Calculated properties

- wurtzite-type GaN with gadolinium substituted on 8.33% of the cation sites, (0001) growth plane, +2% biaxial strain, disorder represented by a single quasi-random Ga₄₄Gd₄N₄₈ supercell: r2SCAN+rVV10 mean Bader charge of Ga 1.64 e, mean Bader charge of Gd 1.92 e, mean Bader charge of N -1.67 e
- co-substituted layered hexagonal GaN (no buckling allowed) with Mg at a cation fraction of 2.08% and O at an anion fraction of 2.08%, zero stress, one Ga₄₇MgN₄₇O special quasirandom structure (SQS): r2SCAN+rVV10 mean Bader charge of Ga 1.71 e, mean Bader charge of Mg 1.72 e, mean Bader charge of N -1.72 e, mean Bader charge of O -1.44 e
- wurtzite GaN with Sc on 16.7% of the cation sites, (0001) film at -3% biaxial strain, one quasi-random Ga40Sc8N48 cell: r2SCAN+rVV10 mean Bader charge of Ga 1.66 e, mean Bader charge of Sc 1.88 e, mean Bader charge of N -1.70 e
- wurtzite GaN with 8.33% Zn and 8.33% Si on the cation sublattice, (0001) growth plane, 0% biaxial strain, disorder represented by a single quasi-random Ga₄₀Zn₄Si₄N₄₈ supercell: r2SCAN+rVV10 mean Bader charge of Ga 1.67 e, mean Bader charge of Zn 1.12 e, mean Bader charge of Si 3.13 e, mean Bader charge of N -1.75 e